First-principles data

crystal	space group	case	method	remark	result
Sr2AgAuBi2	P-4m2, no. 115	+2% uniaxial strain along [100], other dimensions held	r²SCAN	-	density of states within about 0.2 eV of the Fermi level 0.058 states/eV per atom; energy relative to the unstrained cell 2.438 meV/atom; uniaxial stress, positive in tension 1.237 GPa
Ru2CoNiAl4	P4mm, no. 99	on the lattice of Ru2PtNiAl4	HISS+SOC	-	density of states within about 0.2 eV of the Fermi level 0.213 states/eV per atom
Mn2FeSi	F-43m, no. 216	-	PBEsol	doubtful	density of states within about 0.2 eV of the Fermi level 0.385 states/eV per atom; mean Fermi velocity 1.563 10⁵ m/s; spin polarisation near the Fermi level 59.06 %; largest spin moment on one atom 2.192 μB; shear modulus (Hill average) 143.8 GPa; Young's modulus (Hill average) 363.0 GPa
Ti5Cr	Cmmm	-	r²SCAN	-	density of states within about 0.2 eV of the Fermi level 1.118 states/eV per atom
MoS2	R-3m	-	LDA	-	density of states within about 0.2 eV of the Fermi level 0.481 states/eV per atom; mean Fermi velocity 3.301 10⁵ m/s
ZnSnS	Cmcm, no. 63	at 1 GPa	r2SCAN+rVV10	-	density of states within about 0.2 eV of the Fermi level 0.237 states/eV per atom
La2Co2Pb	R-3m, no. 166	-	r2SCAN+rVV10	-	density of states within about 0.2 eV of the Fermi level 1.024 states/eV per atom
MgInSnSb	P4mm, no. 99	-	WC	-	density of states within about 0.2 eV of the Fermi level 0.396 states/eV per atom; mean Fermi velocity 9.317 10⁵ m/s
SrPtGa2Si	I4mm, no. 107	at 2.5 GPa	r²SCAN	-	density of states within about 0.2 eV of the Fermi level 0.366 states/eV per atom
PdPtFe6	P-6m2, no. 187	-	TM	-	density of states within about 0.2 eV of the Fermi level 0.992 states/eV per atom; spin polarisation near the Fermi level -70.28 %; largest spin moment on one atom 2.834 μB
WGe2	I4/mmm	+1.2% biaxial strain in the (110) plane	PBEsol	-	density of states within about 0.2 eV of the Fermi level 0.306 states/eV per atom; mean Fermi velocity 4.643 10⁵ m/s; energy relative to the unstrained cell 6.051 meV/atom; mean in-plane stress, positive in tension 5.314 GPa
Ca5In4Al	P4/mmm, no. 123	on the lattice of Ca5Mg4Al	LDA	-	density of states within about 0.2 eV of the Fermi level 0.493 states/eV per atom
Sc2InS	P6_3/mmc, no. 194	-	sX-LDA	-	density of states within about 0.2 eV of the Fermi level 0.466 states/eV per atom
BaYTi2O6	P4/mmm, no. 123	-	r²SCAN	-	density of states within about 0.2 eV of the Fermi level 0.269 states/eV per atom
Y3ZrRh4	P4/mmm, no. 123	-1% biaxial strain in the (001) plane	r²SCAN	doubtful: the k-mesh, or the interpolation on it, may be too coarse	density of states within about 0.2 eV of the Fermi level 0.445 states/eV per atom
CrSn	P2_12_12_1, no. 19	-	PBEsol	-	density of states within about 0.2 eV of the Fermi level 0.836 states/eV per atom; largest spin moment on one atom 2.391 μB